DFT results

Within GGA-PBEsol, the indium gallium aluminum arsenide In2GaAl2As5 in #160 is found to have a Voigt–Reuss–Hill shear modulus of 33.46 GPa, a Hill Young's modulus EH of 85.44 GPa, a stiffness matrix element C11 of 114.2 GPa, a stiffness matrix element C12 of 41.07 GPa and a stiffness matrix element C13 of 34.89 GPa. Within MACE-MPA-0+D3(BJ) (machine-learned potential), CdGeO4Zn in #51 is found to have a Voigt–Reuss–Hill shear modulus of 54.82 GPa, a Hill Young's modulus EH of 146.3 GPa, a maximum zone-centre phonon frequency ω_max of the modelled cell of 720.0 cm-1, a VRH Poisson's ratio of 0.335, a longitudinal wave velocity of the polycrystalline aggregate of 5.955 km s⁻¹ and an isotropic aggregate VS of 2.968 km s⁻¹. Cu_i× in O8Pb6Si in #186 (30 atoms per supercell, pure elements as reference) was studied in optB88-vdW (remark: doubtful: it includes the strain energy of another functional's geometry), where its defect formation energy equals 1.32 eV. A nanosheet of GST-124 in #160 (1L) was studied in HSE, where its calculated Eg equals 0.65 eV.